{"compound": "Ti2SiN", "space_group": "P63/mmc", "method": "r²SCAN+SOC", "near-Fermi-level density of states (DOS, window half-width ≈ 0.2 eV) [states/eV per atom]": 0.333}
{"compound": "MgIn₂GeN₄", "space_group": "Pm, monoclinic", "method": "r²SCAN", "average electron effective mass [m₀]": 0.12}